Computed values

| Compound | Symmetry | Case | Method | Remark | Result |
|---|---|---|---|---|---|
| Ti$_2$MoAl | - | (110)-oriented film, t ≈ 14 Å, outermost Ti atoms replaced with Ta | LDA+SOC | - | density of states N(E) averaged over approximately E$_F$ ± 0.2 eV 0.729 states/eV per atom |
| MgO2 | Pa-3 | Ag substituting for Mg, 1 in 16 | OFR2 | - | total magnetization of the cell 0.999 μ_B; largest local spin magnetic moment μ$_{spin}$ 0.366 μ_B |
| TiWMoAl$_9$ | #42 | neutral vacant Al site (Va$_\text{Al}$) (next to 8 Al, 2 Mo and 2 Ti), 36-atom host supercell, chemical potentials taken from the elemental phases | PET-MAD-S 1.6 (machine-learned potential) | - | formation energy E$_f$ 1.86 eV |
| Mg$_6$Cd$_{15}$SbTe$_{20}$ | #8 | - | r2SCAN+D3(BJ) | doubtful: the moment doesn't fit the electron count, so bands are partly filled on this k-mesh | largest local spin magnetic moment μ$_{spin}$ 0.123 μ_B |